With DFT (r2SCAN), we obtain for interstitial H in amorphous InGaZnO4 (charge -1, with H bonded to Ga at 1.76 Å, In at 1.97 Å, and 2.47 Å from the nearest O) (remark: a learned potential made the glass; this method's wavenumbers just missed their lab check) a highest H vibrational frequency in the harmonic approximation of 1391 cm-1 and a H Bader charge of -0.49 e.